Simulation summary

r²SCAN run on YAg2O4 (C2/c) finished: formation energy per atom = -1.50 eV per atom
r²SCAN run on LaCuO3 (P21/c) finished: average Bader charge of La = 2.17 e, average Bader charge of Cu = 1.27 e, average Bader charge of O = -1.15 e